Calculated properties

Within HSE06 hybrid DFT, Mg on Ti's site next to a vacancy of O in rutile TiO2 (space group P42/mnm) (charge -1, spin 1/2, about C1 symmetry, nucleus: Ti with 6 O at 1.88 to 2.02 Å, 2.93 Å from the atom with the most spin) (remark: hardly checked against measurements for such a metal; much of the isotropic part may be the PAW potential's error; the orbital term is left out, and may be large) is found to have an isotropic ⁴⁷Ti hyperfine coupling a of -0.29 MHz.

Within HSE06 hybrid DFT, a Sr dopant on a Hf site complexed with a Ti dopant on a Hf site (Sr_{Hf}–Ti_{Hf}) in baddeleyite-type hafnium dioxide (charge -1, spin 1/2, about C1 symmetry, nucleus: Ti with 6 O at 1.84 to 2.17 Å, part of the defect, 2.85 Å from the atom with the most spin) (remark: transition-metal guests' couplings missed their lab check; this charge is never the stable one) is found to have an isotropic ⁴⁷Ti hyperfine coupling a of 2.21 MHz and an axial ⁴⁷Ti hyperfine coupling b (A∥ = a + 2b) of -0.16 MHz.